Calculated properties

free-standing (011) slab of monoclinic (P21/c) Hf<sub>0.5</sub>Zr<sub>0.5</sub>O<sub>2</sub> with 8 cation layers, Hf and Zr in alternate planes, with 3 H2O taken up on each face per 38 Å² cell | r2SCAN+rVV10 (remark: not checked against measurements; sensitive to the arrangement of H) | out-of-plane distance between metal-ion layers 7 and 8, numbered from the termination with the higher vacuum level 1.603 Å
freestanding (011)-oriented HfO<sub>2</sub> thin film 8 cation layers thick, cut from the ferroelectric orthorhombic Pca2_1 phase, polar axis c, with 4 H2O taken up on each face and 1 × (H⁺ taken off on the positive face and H⁺ added on the negative face) per 37 Å² cell | r2SCAN+rVV10 (remark: not checked against measurements) | interlayer spacing between cation layers 7 and 8 (numbered from the positively polarized surface) 1.719 Å